Simulation summary

With LC-ωPBE, we obtain for ordered Na2Se0.25S0.75 [Pm-3m] (remark: doubtful: it includes the strain energy of another functional's geometry) a mixing energy relative to Na2Se and Na2S in the Fm-3m structure of 3.769 meV per atom.